Relaxed structures from a DFT study of Ni on Si's site in SiGe (F-43m); an ordered alloy

They can include metastable forms, forms that only their symmetry keeps from distorting, and reference structures, such as a clean host or a free molecule. Many lattices were held, and may come from another functional. Learned potentials proposed many of the starting structures, and made any amorphous part.

A supercell with the defect (108 Ge, 1 Ni and 107 Si atoms, charge -1, net moment 1 μB), relaxed in HSE06:
216
Lattice="-0.0001 0 -16.6403 16.6402 0 0.0001 0 -16.6402 0" pbc="T T T"
Ge 8.322 -8.331 -16.638
Ge 8.32 -2.774 -16.637
Ge 13.863 -2.768 -16.632
Ge 2.835 -2.655 -16.578
Ge 5.542 -0.006 -16.633
Si 1.363 -15.344 -15.314
Si 6.933 -15.254 -15.258
Si 12.482 -15.254 -15.255
Si 4.145 -12.506 -15.269
Si 9.71 -12.477 -15.256
Si 15.263 -12.498 -15.261
Si 1.388 -9.706 -15.26
Si 6.927 -9.716 -15.255
Si 12.493 -9.704 -15.257
Si 4.163 -6.927 -15.251
Si 9.71 -6.944 -15.253
Si 15.274 -6.901 -15.27
Si 12.477 -4.161 -15.255
Si 1.437 -4.115 -15.256
Si 9.707 -1.386 -15.253
Si 6.944 -4.166 -15.244
Si 4.239 -1.4 -15.175
Si 15.247 -1.377 -15.248
Ge 0.016 -13.911 -13.9
Ge 5.544 -13.869 -13.869
Ge 11.095 -13.865 -13.87
Ge 2.773 -11.103 -13.878
Ge 8.319 -11.095 -13.868
Ge 13.876 -11.1 -13.875
Ge 0.003 -8.312 -13.876
Ge 5.545 -8.323 -13.869
Ge 11.101 -8.325 -13.867
Ge 8.328 -5.555 -13.865
Ge 2.774 -5.545 -13.86
Ge 13.872 -5.543 -13.869
Ge 0.003 -2.772 -13.871
Ge 11.092 -2.775 -13.865
Ge 2.781 -0.007 -13.872
Ge 8.321 0.002 -13.867
Ge 13.86 -0.001 -13.86
Ge 5.6 -2.784 -13.814
Si 4.156 -15.254 -12.481
Si 9.708 -15.252 -12.484
Si 15.255 -15.255 -12.485
Si 1.385 -12.498 -12.5
Si 6.932 -12.482 -12.482
Si 12.484 -12.478 -12.485
Si 4.159 -9.716 -12.487
Si 9.708 -9.708 -12.481
Si 15.257 -9.703 -12.492
Si 1.392 -6.939 -12.475
Si 6.934 -6.938 -12.479
Si 12.486 -6.933 -12.483
Si 4.17 -4.166 -12.47
Si 9.709 -4.163 -12.478
Si 15.262 -4.158 -12.482
Si 1.39 -1.388 -12.482
Si 6.963 -1.384 -12.451
Si 12.476 -1.388 -12.476
Ge 2.774 -13.864 -11.095
Ge 8.318 -13.868 -11.096
Ge 13.87 -13.863 -11.098
Ge 0.003 -11.095 -11.108
Ge 5.546 -11.095 -11.095
Ge 11.096 -11.094 -11.095
Ge 2.776 -8.331 -11.092
Ge 8.322 -8.321 -11.091
Ge 13.87 -8.322 -11.096
Ge 5.548 -5.554 -11.086
Ge 0.002 -5.55 -11.093
Ge 11.098 -5.548 -11.094
Ge 2.776 -2.774 -11.093
Ge 8.332 -2.776 -11.08
Ge 13.87 -2.775 -11.095
Ge 0.002 0 -11.096
Ge 5.546 0.001 -11.093
Ge 11.091 0.001 -11.094
Si 1.387 -15.25 -9.709
Si 6.93 -15.251 -9.706
Si 12.479 -15.248 -9.714
Si 4.158 -12.476 -9.704
Si 9.705 -12.48 -9.708
Si 15.254 -12.471 -9.715
Si 1.386 -9.711 -9.704
Si 6.933 -9.708 -9.706
Si 12.481 -9.705 -9.707
Si 4.16 -6.943 -9.703
Si 9.708 -6.932 -9.705
Si 15.256 -6.936 -9.706
Si 1.388 -4.161 -9.707
Si 6.935 -4.162 -9.704
Si 12.483 -4.16 -9.706
Si 4.16 -1.386 -9.706
Si 9.709 -1.385 -9.705
Si 15.254 -1.385 -9.709
Ge 2.772 -16.638 -8.321
Ge 13.863 -16.635 -8.329
Ge -0.001 -13.858 -8.328
Ge 5.544 -13.865 -8.319
Ge 11.094 -13.864 -8.321
Ge 2.772 -11.092 -8.311
Ge 8.319 -11.094 -8.318
Ge 13.869 -11.089 -8.319
Ge 0.002 -8.317 -8.312
Ge 5.547 -8.325 -8.313
Ge 11.096 -8.318 -8.318
Ge 2.774 -5.55 -8.32
Ge 8.319 -5.548 -8.316
Ge 13.87 -5.549 -8.32
Ge 0.002 -2.771 -8.322
Ge 5.547 -2.774 -8.32
Ge 11.086 -2.775 -8.328
Ge 8.32 0.001 -8.323
Si 12.454 -1.377 -6.96
Si 4.16 -15.253 -6.931
Si 9.7 -15.248 -6.936
Si 15.249 -15.241 -6.949
Si 1.386 -12.485 -6.926
Si 6.929 -12.478 -6.93
Si 12.48 -12.477 -6.934
Si 4.157 -9.703 -6.921
Si 9.707 -9.705 -6.932
Si 15.257 -9.706 -6.926
Si 1.385 -6.919 -6.919
Si 6.931 -6.933 -6.927
Si 12.483 -6.933 -6.93
Si 4.157 -4.16 -6.934
Si 9.707 -4.16 -6.931
Si 15.253 -4.155 -6.934
Si 1.385 -1.383 -6.933
Si 6.938 -1.387 -6.938
Ge 11.085 -16.635 -5.551
Ge 16.629 -16.625 -5.565
Ge 13.82 -2.772 -5.593
Ge 5.554 -0.001 -5.554
Ge 2.764 -13.885 -5.535
Ge 8.317 -13.863 -5.545
Ge 13.866 -13.863 -5.548
Ge 0.001 -11.096 -5.539
Ge 5.539 -11.099 -5.538
Ge 11.095 -11.089 -5.545
Ge 2.773 -8.308 -5.535
Ge 8.317 -8.321 -5.544
Ge 13.875 -8.312 -5.54
Ge 0.01 -5.511 -5.523
Ge 5.545 -5.542 -5.541
Ge 11.093 -5.549 -5.543
Ge 2.781 -2.766 -5.547
Ge 8.318 -2.774 -5.544
Si 6.93 -15.254 -4.16
Si 12.463 -15.241 -4.166
Si 4.154 -12.497 -4.152
Si 9.699 -12.47 -4.16
Si 15.262 -12.494 -4.151
Si 1.388 -9.704 -4.153
Si 6.922 -9.702 -4.157
Si 12.489 -9.705 -4.157
Si 9.707 -6.936 -4.158
Si 15.261 -6.913 -4.152
Si 6.932 -4.157 -4.152
Si 12.479 -4.156 -4.161
Si 4.166 -1.373 -4.165
Si 9.705 -1.385 -4.159
Si 15.17 -1.358 -4.243
Si 1.402 -15.307 -4.138
Si 4.143 -6.9 -4.14
Si 1.365 -4.078 -4.121
Ge 13.846 -16.625 -2.787
Ge 0.001 -13.904 -2.773
Ge 5.516 -13.909 -2.759
Ge 11.086 -13.857 -2.774
Ge 2.768 -11.103 -2.768
Ge 8.307 -11.094 -2.771
Ge 13.875 -11.096 -2.773
Ge 0.006 -8.308 -2.768
Ge 5.537 -8.311 -2.771
Ge 11.1 -8.318 -2.773
Ge 8.32 -5.55 -2.771
Ge 13.886 -5.516 -2.763
Ge 5.542 -2.772 -2.771
Ge 11.091 -2.771 -2.771
Ge 16.576 -2.593 -2.827
Ge 8.318 0.001 -2.771
Ge 2.766 -5.482 -2.748
Ge 2.678 -0.165 -2.731
Si 4.104 -15.34 -1.412
Si 9.705 -15.25 -1.387
Si 15.275 -15.307 -1.375
Si 1.385 -12.507 -1.388
Si 6.915 -12.497 -1.39
Si 12.489 -12.486 -1.388
Si 4.153 -9.706 -1.386
Si 9.71 -9.712 -1.387
Si 15.261 -9.704 -1.386
Si 1.389 -6.904 -1.384
Si 6.938 -6.939 -1.382
Si 12.492 -6.921 -1.388
Si 9.707 -4.161 -1.385
Si 15.286 -4.084 -1.407
Ni 1.397 -1.587 -1.376
Si 6.932 -1.387 -1.384
Si 12.48 -1.384 -1.388
Si 4.158 -4.114 -1.337
Ge 0.037 -0.168 -0.097
Ge 11.092 -16.638 -0.002
Ge 2.762 -13.92 -0.012
Ge 8.319 -13.863 0
Ge 13.879 -13.886 -0.011
Ge 0.006 -11.102 -0.005
Ge 5.537 -11.102 -0.001
Ge 11.104 -11.093 -0.001
Ge 2.771 -8.309 -0.002
Ge 13.879 -8.309 0
Ge 11.093 -5.55 0.001
Ge 0.024 -5.483 -0.006
Ge 5.554 -5.545 0.001

A supercell with the defect (108 Ge, 1 Ni and 107 Si atoms, charge -1, net moment 3 μB), relaxed in HSE06:
216
Lattice="-0.0001 0 -16.6403 16.6402 0 0.0001 0 -16.6402 0" pbc="T T T"
Si 1.386 -15.254 -15.255
Si 12.462 -15.276 -15.272
Si 6.946 -15.237 -15.264
Si 4.163 -12.481 -15.254
Si 9.691 -12.492 -15.264
Si 15.247 -12.486 -15.258
Si 1.386 -9.708 -15.254
Si 6.935 -9.71 -15.254
Si 12.476 -9.712 -15.258
Si 4.162 -6.933 -15.254
Si 9.707 -6.933 -15.255
Si 15.252 -6.933 -15.254
Si 1.387 -4.158 -15.254
Si 6.939 -4.154 -15.258
Si 12.479 -4.156 -15.254
Si 4.166 -1.382 -15.258
Si 9.729 -1.368 -15.272
Si 15.25 -1.386 -15.254
Ge 13.863 -16.636 -13.87
Ge 5.548 -13.871 -13.867
Ge 11.094 -13.87 -13.88
Ge 16.638 -13.867 -13.869
Ge 2.775 -11.096 -13.869
Ge 8.324 -11.094 -13.867
Ge 13.865 -11.096 -13.869
Ge -0.002 -8.321 -13.868
Ge 5.549 -8.322 -13.868
Ge 11.094 -8.322 -13.869
Ge 2.774 -5.545 -13.868
Ge 8.321 -5.544 -13.869
Ge 13.865 -5.545 -13.869
Ge 5.549 -2.771 -13.869
Ge 11.089 -2.77 -13.87
Ge 16.638 -2.771 -13.869
Ge 2.775 0 -13.869
Ge 8.323 0 -13.88
Si 4.159 -15.253 -12.479
Si 9.707 -15.254 -12.489
Si 15.252 -15.254 -12.481
Si 1.386 -12.481 -12.482
Si 6.934 -12.481 -12.482
Si 12.475 -12.486 -12.486
Si 4.161 -9.708 -12.481
Si 9.706 -9.705 -12.479
Si 15.252 -9.708 -12.482
Si 1.387 -6.933 -12.481
Si 6.934 -6.933 -12.482
Si 12.48 -6.933 -12.482
Si 4.161 -4.158 -12.482
Si 9.708 -4.159 -12.481
Si 15.252 -4.159 -12.481
Si 1.387 -1.386 -12.482
Si 6.939 -1.382 -12.486
Si 12.479 -1.386 -12.484
Ge 2.772 -13.867 -11.092
Ge 8.322 -13.869 -11.096
Ge 13.865 -13.867 -11.096
Ge -0.001 -11.095 -11.095
Ge 5.549 -11.096 -11.094
Ge 11.094 -11.096 -11.096
Ge 2.774 -8.321 -11.094
Ge 8.32 -8.318 -11.092
Ge 13.865 -8.321 -11.095
Ge -0.001 -5.545 -11.095
Ge 5.548 -5.545 -11.095
Ge 11.094 -5.545 -11.095
Ge 2.774 -2.772 -11.095
Ge 8.321 -2.771 -11.096
Ge 13.865 -2.771 -11.095
Ge -0.002 0 -11.095
Ge 5.549 0 -11.096
Ge 11.092 0.002 -11.097
Si 1.385 -15.254 -9.708
Si 6.935 -15.254 -9.707
Si 12.479 -15.254 -9.707
Si 4.162 -12.481 -9.706
Si 9.707 -12.481 -9.707
Si 15.252 -12.481 -9.707
Si 1.387 -9.709 -9.706
Si 6.935 -9.708 -9.706
Si 12.48 -9.708 -9.707
Si 4.162 -6.934 -9.706
Si 9.708 -6.932 -9.708
Si 15.253 -6.934 -9.707
Si 1.387 -4.159 -9.707
Si 6.934 -4.159 -9.707
Si 12.48 -4.158 -9.707
Si 4.162 -1.386 -9.707
Si 9.707 -1.385 -9.707
Si 15.252 -1.386 -9.707
Ge 0.002 -13.867 -8.322
Ge 5.549 -13.867 -8.318
Ge 11.092 -13.869 -8.317
Ge 2.775 -11.095 -8.318
Ge 8.32 -11.096 -8.318
Ge 13.865 -11.096 -8.319
Ge 0 -8.321 -8.319
Ge 5.548 -8.322 -8.318
Ge 11.094 -8.318 -8.322
Ge 2.774 -5.546 -8.319
Ge 8.32 -5.549 -8.322
Ge 13.865 -5.545 -8.319
Ge -0.002 -2.772 -8.319
Ge 5.549 -2.772 -8.319
Ge 11.094 -2.771 -8.318
Ge 2.771 -0.001 -8.322
Ge 8.322 0.001 -8.318
Ge 13.865 0 -8.318
Si 4.158 -15.254 -6.936
Si 9.707 -15.254 -6.925
Si 15.255 -15.253 -6.935
Si 1.388 -12.481 -6.932
Si 6.939 -12.486 -6.927
Si 12.479 -12.481 -6.93
Si 4.162 -9.709 -6.931
Si 9.708 -9.704 -6.936
Si 15.253 -9.709 -6.932
Si 1.387 -6.934 -6.932
Si 6.935 -6.934 -6.932
Si 12.48 -6.933 -6.932
Si 4.161 -4.159 -6.932
Si 9.706 -4.162 -6.935
Si 15.252 -4.158 -6.932
Si 1.386 -1.386 -6.932
Si 6.935 -1.386 -6.93
Si 12.476 -1.382 -6.927
Ge 5.546 -16.636 -5.548
Ge 2.776 -13.867 -5.544
Ge 8.322 -13.869 -5.534
Ge 13.867 -13.871 -5.546
Ge 0 -11.096 -5.545
Ge 5.549 -11.096 -5.544
Ge 11.09 -11.093 -5.548
Ge 2.775 -8.322 -5.545
Ge 8.32 -8.322 -5.544
Ge 13.865 -8.322 -5.544
Ge -0.001 -5.546 -5.546
Ge 5.549 -5.546 -5.545
Ge 11.094 -5.545 -5.544
Ge 2.775 -2.772 -5.545
Ge 8.324 -2.774 -5.546
Ge 13.865 -2.771 -5.544
Ge 11.092 0.001 -5.534
Ge 16.638 0 -5.544
Si 1.387 -15.254 -4.159
Si 4.167 -12.486 -4.155
Si 15.251 -12.481 -4.159
Si 1.388 -9.709 -4.159
Si 6.939 -9.713 -4.155
Si 12.479 -9.71 -4.159
Si 4.162 -6.934 -4.159
Si 9.707 -6.934 -4.159
Si 15.252 -6.933 -4.159
Si 1.386 -4.159 -4.159
Si 6.935 -4.158 -4.159
Si 12.476 -4.154 -4.155
Si 4.163 -1.386 -4.159
Si 15.247 -1.382 -4.154
Si 6.945 -15.273 -4.149
Si 12.469 -15.237 -4.147
Si 9.726 -12.492 -4.149
Si 9.691 -1.377 -4.148
Ge 5.56 -13.869 -2.771
Ge 16.638 -13.869 -2.771
Ge 2.776 -11.096 -2.773
Ge 8.322 -11.106 -2.771
Ge 13.867 -11.094 -2.77
Ge 0.002 -8.318 -2.774
Ge 5.549 -8.322 -2.773
Ge 11.092 -8.323 -2.771
Ge 2.772 -5.549 -2.774
Ge 8.322 -5.545 -2.771
Ge 13.865 -5.544 -2.773
Ge 5.547 -2.774 -2.77
Ge 11.094 -2.76 -2.771
Ge 16.638 -2.771 -2.773
Ge 2.776 0.002 -2.771
Ge 13.853 0 -2.771
Ge 8.358 -16.604 -2.735
Ge 11.056 -13.905 -2.735
Si 4.168 -15.254 -1.386
Si 15.244 -15.253 -1.387
Ni 9.694 -15.242 -1.4
Si 1.387 -12.481 -1.386
Si 6.945 -12.492 -1.368
Si 12.47 -12.492 -1.402
Si 4.158 -9.704 -1.386
Si 9.707 -9.715 -1.386
Si 15.255 -9.705 -1.387
Si 1.385 -6.932 -1.386
Si 6.935 -6.934 -1.386
Si 12.479 -6.933 -1.386
Si 4.158 -4.162 -1.387
Si 9.707 -4.151 -1.387
Si 15.252 -4.159 -1.386
Si 1.386 -1.385 -1.386
Si 6.945 -1.377 -1.402
Si 12.462 -1.369 -1.364
Ge 11.035 -16.582 -0.059
Ge 2.776 -13.869 -0.002
Ge 8.359 -13.905 -0.038
Ge 13.854 -13.87 0
Ge 5.546 -11.092 -0.004
Ge 11.092 -11.106 -0.001
Ge 16.638 -11.096 0.001
Ge 2.771 -8.318 0.001
Ge 8.322 -8.323 -0.001
Ge 13.865 -8.322 0
Ge -0.001 -5.545 0
Ge 5.549 -5.545 0.001
Ge 11.092 -5.543 -0.001
Ge 2.775 -2.771 0.001
Ge 8.323 -2.76 0
Ge 13.864 -2.77 -0.004
Ge 5.56 0.001 -0.001
Ge 16.637 0.002 -0.001
